ordered Hf0.5Ti0.5Si2 in Pmma, (110) slab, 7.6 Å film / r²SCAN / surface energy: 1.68 J/m²
Mn2FeGa in Fm-3m, (110) slab, 4.1 Å film / MACE-MPA-0 (machine-learned potential) / surface energy: 1.74 J/m²